Computed values

compound & space group & case & functional & remark & result \\
\hline
MoAl$_4$ & #8 & Al-site Fe (site 2 of 7), 1 in 24 & MACE-MPA-0 (machine-learned potential) & - & ΔE$_{sub}$ 1.10 eV \\
Cd6SeTe5 & P1 & Br substituting for Se, 1 in 4 & r2SCAN+SOC & doubtful: it includes the strain energy of another functional's geometry & ΔE$_{sub}$ 0.83 eV \\
ZrAg$_2$In & #99 & (110) facet, 4.5 Å film & MS-PBEl & doubtful: it includes the strain energy of another functional's geometry & specific surface energy 1.07 J/m² \\
ordered PtS$_{0.5}$Se$_{1.5}$ & - & two-dimensional crystal & r2SCAN+rVV10 & doubtful & ionization potential (IP) 6.22 eV \\
NpPd$_2$Si$_2$ & #139 & Si-site Zn, 1 in 10 & PBEsol & not the ground state & ΔE$_{sub}$ 1.28 eV \\
B2 ZrCo & Pm-3m & (110) surface, 13.3 Å film & PBEsol+DMFT & not the ground state & theoretical VBM–CBM gap 0.00 eV \\
RuS & #129 & two-dimensional crystal, 4 layers & rVV10 & - & cleavage energy E$_{cl}$ 0.54 J/m² \\
Rh2In3 & P-3m1 & (0001) surface, 21.9 Å film & LDA & - & E$_{vac}$ − E$_F$ 4.53 eV \\
VGe$_2$ & #139 & (100) facet, 4.9 Å film & HSE06 & doubtful: it includes the strain energy of another functional's geometry & specific surface energy 1.71 J/m² \\
Hf$_6$GaSb$_2$ & #189 & (10$\bar{1}$0) facet, 6.5 Å film & PBEsol & - & specific surface energy 1.80 J/m² \\
Rb$_2$NiS$_2$ & #71 & (100) facet, 10.3 Å film & r2SCAN & - & EA 1.92 eV \\
YCuS$_2$ & #19 & (001) facet, 18.5 Å film & r2SCAN & - & ionization potential (IP) 5.62 eV \\